We ran PBEsol on ordered GaP0.5As0.5 (#156) and found that its calculated minimum direct band gap is 0.638 eV. Experimentally, GaP0.5As0.5 (alloy, F-43m) has a smallest direct gap of 2.04 eV (polycrystal, 1e+17 carriers per cm³, 300 K, electroreflectance). When Hf2GeSiO8 (Pmmm) is calculated with PBE, the atomic volume is 10.9 Å^3/atom. When In2Hf2O7 (C2/m) is calculated with r2SCAN, the calculated minimum direct band gap is 3.112 eV. When ordered Ga0.2Al0.8As0.8Sb0.2 (#160) (-2.4% (0001) biaxial strain) is calculated with PBE, the elastic strain energy is 12.89 meV per atom and the ⟨σ∥⟩ (tension positive) is -3.572 GPa.